r²SCAN with spin-orbit coupling run on BaZnOTe (P63mc) finished: overall weight of one spin axis in the CB-edge spin texture with the r2SCAN meta-GGA = 50 %, valence-band-edge valley splitting calculated with r²SCAN = 0.000 meV
r²SCAN with spin-orbit coupling run on TlAgCd₂S₄ (I4̄) finished: overall weight of one spin axis in the CB-edge spin texture with the r2SCAN meta-GGA = 50 %, valence-band-edge valley splitting calculated with r²SCAN = 0.000 meV
r²SCAN with spin-orbit coupling run on Zn₃SiSb₂Te₂ (P4̄m2) finished: overall weight of one spin axis in the CB-edge spin texture with the r2SCAN meta-GGA = 50 %, valence-band-edge valley splitting calculated with r²SCAN = 0.000 meV
r²SCAN with spin-orbit coupling run on half-Heusler ZrPdSn finished: overall weight of one spin axis in the CB-edge spin texture with the r2SCAN meta-GGA = 33 %, valence-band-edge valley splitting calculated with r²SCAN = 0.000 meV